First-principles data

We ran r2SCAN on HSE06 geometries on Ga on Zr's site next to interstitial F in monoclinic ZrO2 in P21/c (charge -1, spin 1/2, about C1 symmetry, nucleus: Zr with 7 O at 2.09 to 2.29 Å and 1 F at 2.15 Å, 2.22 Å from the atom with the most spin) (remark: this charge is never the stable one) and found that its e²qQ/h (⁹¹Zr) is -26.5 MHz and its site spin magnetisation (Voronoi-cell integration) is -0.013 electrons.

We ran LAK on r2SCAN geometries on a Ga atom (neighbours O at 1.83, 1.86 and 1.96 Å; nearest metal Ga at 2.72 Å; 2.26 Å from the defect) with the most spin in its sphere at an O vacancy holding one H (charge 0; as H on metal; the missing O was bonded to 2 Ga and 1 Zn; nearest metals Ga at 1.7 Å, Zn at 1.9 Å, Ga at 2.3 Å, Zn at 3.0 Å and In at 3.4 Å) in amorphous mixed oxide of indium, gallium and zinc in the atomic proportions 2:1:2 (remark: not checked against measurements; a learned potential made the glass; it may ionize in a larger cell; the isotropic part lacks core polarization; this form is never the stable one in HSE06) and found that its isotropic hyperfine coupling a_iso of gallium-69 is 3253 MHz, its principal ⁶⁹Ga hyperfine coupling constant of smallest magnitude is 3174 MHz, its intermediate-magnitude ⁶⁹Ga A-tensor principal component is 3175 MHz and its largest-magnitude ⁶⁹Ga A-tensor principal component is 3409 MHz.

We ran hybrid DFT (HSE06) on N on O's site near the interface of amorphous SiO2 on amorphous InGaZnO4 (1.3 Å into the amorphous SiO2 from interface 1, at a site bonded to 2 Si + 1 Zn) (remark: one site in one model; this method missed its lab check) and found that its U_eff (q = 0) is 0.94 eV.

When the gas-phase dissociation VH(OEt)3 → VH(OEt)2 + OEt is calculated with B2GP-PLYP-D3(BJ)//ωB97X-D3(BJ) (remark: not checked against measurements; a structure keeps a stray imaginary mode), the bond cleavage energy at 0 K is 3.52 eV.

When a Zn atom (bonded to 4 O; 3.82 Å from the defect) at an O vacancy (charge +2; the missing O was bonded to 2 In and 2 Zn; nearest metals In at 2.4 Å, In at 2.5 Å, Zn at 2.6 Å, Zn at 2.6 Å and Zn at 3.4 Å) in In-Zn-O in the amorphous phase (In:Zn at. ratio 1:5) is calculated with DFT (r2SCAN) (remark: such values missed their lab check; a learned potential made the glass), the ⁶⁷Zn NMR quadrupolar coupling parameter C_Q is 12.0 MHz and the EFG asymmetry parameter η is 0.28.

When Mn diffusion along the Σ9 (114)[1-10] symmetric tilt grain boundary in fcc Cu is calculated with RPBE (remark: the same calculation in r2SCAN missed its lab check), the segregation energy referenced to the solute's lowest-energy site in bulk Cu (negative values favor segregation) is -0.19 eV.

When N2H4 adsorbed on Mo(110) precovered with 2.7 N(CH3)2 per nm² (1.12 nm² cell) is calculated with rev-vdW-DF2, the net atoms-in-molecules (AIM) charge of the adsorbate is -0.02 e, the work-function difference between the surface with and without the adsorbate is -0.59 eV and the highest unscaled harmonic adsorbate frequency ω_max is 3310 cm⁻¹.

When the complex formed by a fluorine dopant on an oxygen site and a titanium dopant on a hafnium site in monoclinic hafnium(IV) oxide (charge +1, on the O site with 3 Hf at 2.04 to 2.14 Å, atom: Hf with 6 O at 2.03 to 2.21 Å and 1 F at 2.18 Å, 2.2 Å from the defect) is calculated with DFT (r2SCAN), the ground-state q_Bader(Hf) is 2.67 e and the defect-induced change in the Bader charge on hafnium is 0.02 e.

We ran r2SCAN+rVV10 on initially bare Ge(100), with buckled dimers (p(2×2)), after adsorbing 12.5 S per nm² (1.28 nm² cell) (remark: a rebuilt layer, which a real surface needn't reach) and found that its average Bader charge before modification on lifted surface Ge bonded to 4 added S is 0.08 e and its post-modification mean Bader charge, lifted surface Ge bonded to 4 added S is 1.42 e.

We ran DFT (r2SCAN) on an In atom (bonded to 6 O; 2.94 Å from the defect) at an O vacancy (charge 0; the missing O was bonded to 1 In and 2 Ga; nearest metals Ga at 1.5 Å, Ga at 1.8 Å, In at 2.9 Å, In at 2.9 Å and Zn at 3.2 Å) in amorphous mixed oxide of indium, gallium and zinc in the atomic proportions 1:2:1 (remark: not checked against measurements; a learned potential made the glass; with the core hole its sign may differ) and found that its initial-state contribution to the In 1s binding energy shift from the average over In atoms in the defect-free film is -0.17 eV and its initial-state chemical shift of the In 1s XPS binding energy from the same atom's defect-free value is 0.15 eV.

We ran r2SCAN ΔSCF on HSE06 geometries on an added Si atom (bonded to 4 Si at 2.15 to 2.17 Å; 3.7 Å into the 4H-SiC from the interface) at Si on C's site (charge 0; 3.7 Å into the 4H-SiC from the interface) in a stack of SiO₂ on (112̄0)-oriented SiC (4H polytype) (remark: atoms' shifts narrowly missed their lab check; one small model of the interface; the frozen core made Si's shifts 12% too large in test molecules) and found that its ΔBE(Si 2p) vs. the interior average of defect-free 4H-SiC is -3.04 eV.

We ran LAK with a full core hole on r2SCAN geometries on an O atom (neighbours Ga at 1.84 Å (which has 5 O), In at 2.10 Å (5 O), In at 2.52 Å (7 O), In at 2.57 Å (6 O)) in In-Ga-O in the amorphous phase (In:Ga at. ratio 2:1) (melt-quench model no. 4, without defects, 1 eV smearing, energy calibration from the experimental ZnO peak position) (remark: not checked against measurements; a learned potential made the glass) and found that its maximum cross-section σ_max of the 1st of 4 O K-edge absorption peaks is 1.06 Mb, its peak absorption cross section at the oxygen K edge (2nd peak out of 4) is 0.86 Mb, its O K-edge XAS peak height (absolute cross section, 3rd of 4 peaks) is 0.52 Mb and its O K-edge XAS peak cross-section (peak 4 of 4) is 0.37 Mb.